{"formula": "Y2CdS4", "sg": "Fd-3m", "case": "on the lattice of Sc2CdS4", "xc": "GGA-PBEsol", "calculated energy band gap [eV]": 0.8}
{"formula": "C18H14N2O2Te2", "sg": "P21/c, no. 14", "xc": "r²SCAN", "calculated energy band gap [eV]": 1.8}
{"formula": "cubic perovskite BaNbO3", "sg": "Pm-3m, no. 221", "case": "under biaxial strain of +2% in the (110) plane", "xc": "HSE", "calculated energy band gap [eV]": 0.0}
{"formula": "Ru3Co2Rh3", "sg": "Pmm2, no. 25", "xc": "r²SCAN", "calculated energy band gap [eV]": 0.0}